First-principles data

Crystal	Symmetry	Case	Method	Remark	Result	observed
2H-Au	-	-	LDA+SOC	doubtful	density of states within about 0.2 eV of the Fermi energy 0.334 states/eV per atom	-
GeGa2Te4	R3m, #160	(0001) biaxial strain, ε = +0.8%	LDA	-	E_strained − E_unstrained 1.151 meV/atom; half-trace of the in-plane stress tensor (compression negative) 0.774 GPa	-
yttrium scandium indium nitride (YScIn2N4)	P-1, #2	-	mBJ	-	hole effective mass (harmonic mean over directions) 0.667 mₑ	-
Ag2HN	R3m, #160	-	PBE	-	V/N 13.8 Å3/atom	-
nitratine (NaNO3)	-	(0001)-plane biaxial strain: -3%, cell clamped out of plane	HSE03	-	theoretical bandgap energy 4.67 eV	-
AgInCuSn intermetallic	Pm, #6	(001)-plane biaxial strain: +2.4%, cell clamped out of plane	LDA	doubtful: this method may have relaxed the cell to another structure than the given one	density of states within about 0.2 eV of the Fermi energy 0.318 states/eV per atom; E_strained − E_unstrained 8.099 meV/atom; half-trace of the in-plane stress tensor (compression negative) 3.164 GPa	-
platinum palladium silicide (PtPdSi)	I-4m2, #119	in the unit cell of PtNiSi	WC	-	density of states within about 0.2 eV of the Fermi energy 0.389 states/eV per atom; Fermi velocity averaged over the Fermi surface 7.000 10⁵ m/s	-
ruthenium cobalt nickel silicide (RuCoNiSi6)	P3m1, #156	P = 3 GPa	PBE	-	V/N 13.5 Å3/atom	-
ordered Sc0.5Al0.5N	P4/mmm, #123	(001) biaxial strain, ε = -2%	PBE	-	lowest ω_opt(Γ) (< 0 if imaginary) -117.1 cm^-1	-
tetragonal perovskite BaTiO3	-	-	HSE03	-	theoretical minimum vertical band gap 3.539 eV	smallest direct gap 3.05 eV (tetragonal, single crystal, 298 K, from k^2 extrapolation, optical absorption edge)
hafnium oxide (HfO2)	Pa-3, #205	-	r2SCAN	-	lattice constant a 5.137 angstrom; density 10.32 g cm⁻³; mean NN distance 2.097 angstrom; closest interatomic contact involving hafnium 2.097 angstrom	HfO2 (tetragonal, P42/nmc): density 10.1 g/cm³
Ge2SbInTe5	P3m1, #156	-	PBE	doubtful: the gap is so narrow that the bands may be crossed or inverted	theoretical bandgap energy 0.14 eV	-